Task: estimate the r2SCAN result for Sr$_2$PtGe$_3$ (strontium platinum germanide) [Pmm2, #25].
Answer: magnetic moment 0.00 μB per atom

Task: estimate the r2SCAN+rVV10 result for beta-zinc molybdate.
Answer: magnetic moment 0.00 μB per atom

Task: estimate the r2SCAN result for Mo$_5$P$_6$ (molybdenum phosphide) [Pm, #6].
Answer: magnetic moment 0.00 μB per atom

Task: estimate the r2SCAN result for La$_2$Pd$_2$Bi intermetallic [P4/mbm, #127].
Answer: magnetic moment 0.00 μB per atom

Task: estimate the HSE06 result for L21 CuNi$_2$Sn.
Answer: magnetic moment 0.00 μB per atom

Q: What does PBEsol give for Ta4Nb2PdTe [Cmcm]?
A: The magnetic moment is 0.00 μB per atom.

Task: estimate the PBEsol result for CuIn$_{36}$NaNi$_{17}$Sn$_5$ [P1, #1].
Answer: magnetic moment 0.00 μB per atom

Q: What does r2SCAN+rVV10 give for PdCu$_2$Be$_6$ intermetallic [R-3m, #166]?
A: The magnetic moment is 0.00 μB per atom.

Task: estimate the r2SCAN result for MgFe2O4 [C2221].
Answer: magnetic moment 0.00 μB per atom
Measurements on MgFe2O4 (spinel, Fd-3m) find a saturation moment per atom of 0.157 μB.

Q: What does r2SCAN+rVV10 give for CsYTe$_2$ (cesium yttrium telluride) [R-3m, #166]?
A: The magnetic moment is 0.00 μB per atom.

Task: estimate the r2SCAN result for MoGaSi (molybdenum gallium silicide) [Fdd2, #43].
Answer: magnetic moment 0.00 μB per atom

Task: estimate the r2SCAN+rVV10 result for HfZr$_2$S$_3$ (hafnium zirconium sulfide) [P4/nmm, #129].
Answer: magnetic moment 0.00 μB per atom

Task: estimate the r2SCAN result for BaCa$_2$FH$_5$ [P321, #150].
Answer: magnetic moment 0.00 μB per atom

Task: estimate the r2SCAN+rVV10 result for BaTe [P-3m1].
Answer: magnetic moment 0.00 μB per atom

Task: estimate the r2SCAN result for ScAlF$_6$ (scandium aluminum fluoride) [R-3, #148].
Answer: magnetic moment 0.00 μB per atom

Q: What does r2SCAN give for RbTaWO6 [Pnma]?
A: The magnetic moment is 0.00 μB per atom.

Q: What does r2SCAN+U give for NaTl$_2$CrF$_6$ (sodium thallium chromium fluoride) [Fm-3m, #225] (remark: the magnetic order is undecided)?
A: The magnetic moment is 0.30 μB per atom.

Q: What does r2SCAN give for Ca$_2$O$_8$Si$_3$ [P2$_1$/c, #14]?
A: The magnetic moment is 0.00 μB per atom.

Q: What does HSE06+D3 give for Cl$_{32}$IrRe$_7$Se$_8$Te$_8$ [P1, #1] (remark: the magnetic order is undecided)?
A: The magnetic moment is 0.04 μB per atom.

Q: What does r2SCAN+rVV10 give for HgZn6O7 [C2]?
A: The magnetic moment is 0.00 μB per atom.

Task: estimate the r2SCAN result for Nb$_6$AgBi intermetallic [Cmcm, #63].
Answer: magnetic moment 0.00 μB per atom

Task: estimate the r2SCAN result for Ca$_4$Cu$_3$Ga intermetallic [Amm2, #38].
Answer: magnetic moment 0.00 μB per atom

Task: estimate the r2SCAN+rVV10 result for Hg$_3$S$_2$Se$_4$Zn$_3$ [Fdd2, #43].
Answer: magnetic moment 0.00 μB per atom

Task: estimate the r2SCAN+rVV10 result for I$_4$Sc$_2$Te [Im-3m, #229].
Answer: magnetic moment 0.00 μB per atom